A (10-10)-oriented surface of HfNbC2 (R-3m, #166) (5.5-Å-thick slab) was studied in PBE, where its DOS within ~0.2 eV of EF equals 0.566 states/eV per atom. Within PBEsol, TaWSi4 (Cmmm, #65) is found to have a DOS within ~0.2 eV of EF of 0.237 states/eV per atom. A (100) film of Pd2InSb (about 8 Å thick (on the ordered crystal's own axes), with Sn for the outermost In) was studied in r2SCAN, where its DOS within ~0.2 eV of EF equals 0.396 states/eV per atom. A (0001)-oriented surface of delta-Al3Ni2 (P-3m1, #164) (14.7-Å-thick slab) was studied in PBE+D2, where its DOS within ~0.2 eV of EF equals 0.262 states/eV per atom.